Calculated properties

We ran PBEsol on HSE06 geometries on the Cl–Ga complex (Cl_O–Ga_Zr) in baddeleyite (zirconium oxide) (charge -1, spin 1/2, on the O site with 3 Zr at a mean 2.09 Å, about C1 symmetry, nucleus: Zr with 7 O at 2.07 to 2.27 Å, 3.18 Å from the atom with the most spin) (remark: this charge is never the stable one) and found that its net spin on the atom (in its Voronoi cell) is 0.153 electrons. We ran hybrid DFT (HSE06) on an O vacancy near the o-HfO2(100)/a-SiO2 interface (within a-SiO2, 5.7 Å beyond interface 1, first shell of 2 Si) (remark: one site in one model) and found that its net spin moment (charge state -1) is 1 μB, its shortest distance across the vacancy, Si-Si (charge state -1) is 4.60 Å and its largest Hirshfeld spin of one atom, on Si (charge state -1) is 0.67 μB. We ran B3LYP-D4/C-PCM with no outer waters on aqueous [Au(C2HO4)(H2O)] (linear, singlet, ligand bound by 1 carboxyl O, protonated at carboxyl O; ligand, in any protonation state: oxalate) and found that its highest harmonic wavenumber is 3776 cm-1. When the Se primary knock-on atom (PKA) in tungsten(IV) selenide (2H, bonded to 3 W, 150 atoms at 0 K, r2SCAN+rVV10 lattice, kick [0.8 -1 0.2 -0.14], 60° off bond, 1.5 Å impact parameter with the Se atom 3.0 Å ahead, one run after a 15.7 eV kick) is calculated with r2SCAN molecular dynamics (remark: may be off, as a trajectory didn't conserve energy well), the kinetic energy of the struck atom (at 62.92 fs) is 4.28 eV, the kinetic energy of the struck atom (at 91.9 fs) is 1.59 eV, the kinetic energy of the struck atom (at 141.38 fs) is 0.42 eV, the kinetic energy of the struck atom (at 209.96 fs) is 0.07 eV, the kinetic energy of the struck atom (at 314.96 fs) is 0.72 eV and the kinetic energy of the struck atom (at 464.96 fs) is 0.08 eV. When Au on the B site in zinc-blende boron monophosphide in F-43m, #216 is calculated with G0W0 from r2SCAN + r2SCAN relaxation energies (remark: spin-orbit coupling matters here, and is left out; less sure for a partly filled d or f shell; not converged with the cell's size; not checked against measurements), the transition level above valence band (+1/0) is 0.69 eV and the transition level above valence band (0/-1) is 1.27 eV. We ran DD-r2SCAN + one-dimensional multiphonon theory with HSE06 coupling on a P-vacancy complex (P_Ge–V_Ge) in diamond-cubic germanium (spin state with total moment 1 μB for defect charge 0 and 0 μB for defect charge -1) (remark: the spin is unsure; depends on the cell's size; from an extrapolated curve; near or past the s-wave limit, so it only shows fast capture; such values missed their lab check badly, and real capture can be far faster) and found that its direct multiphonon capture cross-section at 300 K (hole capture at charge -1) is 4.7e-14 cm². We ran LAK on r2SCAN geometries on an O atom (bonded to 3 In; 3.47 Å from the defect) at an O vacancy holding one H (charge -1; as H on metal; the missing O was bonded to 3 In and 1 Zn; nearest metals In at 1.6 Å, In at 2.0 Å, Zn at 2.1 Å, In at 2.7 Å and In at 3.4 Å) in In-Ga-Zn oxide (amorphous, 5:1:3 metal atomic ratio) (remark: such values missed their lab check; a learned potential made the glass; it may ionize in a larger cell; metals trap two of the electrons, and in HSE06 such forms are almost never as stable as charge +1) and found that its quadrupole coupling C_Q of ¹⁷O is 4.50 MHz. We ran harmonic transition-state theory on RPBE//rev-vdW-DF2 on the reaction Cu(hfac)(vtms)* → Cu(vtms)* + hfac* on Al-terminated θ-CuAl2(001) precovered with 1.6 CH3CH(CH2)CH3 per nm² (1.83 nm² cell, hfac: hexafluoroacetylacetonate, vtms: vinyltrimethylsilane, SiC5H12) (remark: the layer has a lower arrangement that the search missed; may be too fast, as any rise to the separated fragments isn't counted) and found that its log10 of the forward rate constant in s⁻¹ (200 °C) is 9.2, its log10 of the forward rate constant in s⁻¹ (300 °C) is 9.8, its log10 of the forward rate constant in s⁻¹ (400 °C) is 10.3 and its log10 of the reaction probability per collision from the gas (300 °C, if the layer doesn't block it) is -1.2.